DFT-HSE06 gives interstitial H near the interface of orthorhombic Hf0.5Zr0.5O2(100) on amorphous Al2O3 (3.5 Å into the amorphous Al2O3 from interface 1, bonded to 1 O at charge +1, bonded to 2 Al at charge -1) (remark: one site in one model; its depth differs with its charge; this method missed its lab check) a Fermi energy, from the orthorhombic Hf$_{0.5}$Zr$_{0.5}$O$_2$ VBM, at which charge states +1 and -1 are equally stable of 4.14 eV, a (+1/-1) thermodynamic charge transition level referenced to the conduction-band minimum of orthorhombic Hf$_{0.5}$Zr$_{0.5}$O$_2$, positive downward of 1.43 eV, a thermodynamic charge-state transition energy (+1/-1) measured from the valence band top of amorphous Al$_2$O$_3$ of 3.68 eV and a conduction band minimum of amorphous Al$_2$O$_3$ minus the (+1/-1) charge transition level of 1.76 eV. DFT-r2SCAN gives a Ga atom (bonded to 4 O at 1.83 to 1.88 Å) in amorphous In-Ga-O with In:Ga = 1:2 (no defects, quench #6) (remark: such values missed their lab check; a learned potential made the glass) a ⁷¹Ga quadrupole coupling C_Q (eQV_zz/h) of 26.5 MHz and an electric field gradient asymmetry parameter of 0.60. HISS gives vacant O site near the boundary between Al$_2$O$_3$ and GaN(0001) (interface 2 between GaN (N face, (000$\bar{1}$)) and amorphous Al$_2$O$_3$, 1.1 Å into the Al$_2$O$_3$) (remark: one site in one model; one charge is only metastable; the defect moves or rebonds away from this site; a lower structure may be missing; the same calculation in HSE06 missed its lab check) an E(+2/+1) − E$_V$, with E$_V$ of GaN of 5.46 eV. PBEsol on HSE06 geometries gives the complex formed by a B-on-Si substitution and an Al-on-Si substitution in 3C-carborundum [F$\bar{4}$3m] (3C polytype, charge -1, spin 1/2, about Cs symmetry, nucleus: Si with 4 C at 1.88 to 1.90 Å, 1.89 Å from the atom with the most spin, mean of 2 alike) (remark: the isotropic part lacks core polarization) an isotropic hyperfine constant a(²⁹Si) of 12.6 MHz and an axial spin-dipolar term b of the ²⁹Si A-tensor (A∥ = a$_{iso}$ + 2b) of -0.57 MHz. DD-PBE0 on HSE06 geometries gives an Ag-on-Ti substitution in rutile titanium(IV) oxide (charge 0, spin 1/2, about D2h symmetry, nucleus: Ti with 6 O at 1.92 to 2.02 Å, 2.97 Å from the atom with the most spin, mean of 2 alike) (remark: hardly checked against measurements for such a metal; this charge is never the stable one) a ⁴⁷Ti isotropic hyperfine coupling constant of 0.79 MHz and an A$_{dip}$(⁴⁷Ti) (A∥ = A$_{iso}$ + 2A_dip) of 0.22 MHz. collision-limit rate theory on PBE0-D3(BJ)//ωB97X-D3(BJ) predicts that the gas-phase ligand exchange AlH2(CH3) + BH3 → AlH3 + BH2CH3 (remark: not checked against measurements; no saddle was found, and the real rate may be far lower; the pair may be trapped as a complex) has a common logarithm of an upper bound on the second-order rate coefficient in cm³ molecule⁻¹ s⁻¹ at 100 °C in the infinite-pressure limit of -9.2, a common logarithm of an upper bound on the second-order rate coefficient in cm³ molecule⁻¹ s⁻¹ at 200 °C in the infinite-pressure limit of -9.1, a common logarithm of an upper bound on the second-order rate coefficient in cm³ molecule⁻¹ s⁻¹ at 300 °C in the infinite-pressure limit of -9.1 and a common logarithm of an upper bound on the second-order rate coefficient in cm³ molecule⁻¹ s⁻¹ at 400 °C in the infinite-pressure limit of -9.1. DFT-r2SCAN gives H trapped at a vacancy of Ti in Ti3SiC2 [P63/mmc] (the lowest of the inequivalent Ti sites) (remark: not checked against measurements; the lone vacancy reconstructs, with one Si atom moved from its own site to a site of Ti) a log10 of the vacancy concentration per host atom required to trap 50% of the H at 100 °C of -17.4, a log10 of the vacancy concentration per host atom required to trap 50% of the H at 400 °C of -9.6 and a log10 of the vacancy concentration per host atom required to trap 50% of the H at 800 °C of -6.0. DD-PBE0 on HSE06 geometries gives the complex formed by a H interstitial and a Ga vacancy in gallium monophosphide (charge -1, spin 1/2, about Cs symmetry, nucleus: P with 4 Ga at 2.36 to 2.38 Å, 3.82 Å from the atom with the most spin, mean of 2 alike) a N↑ − N↓ in the atom's Voronoi cell of 0.045 electrons.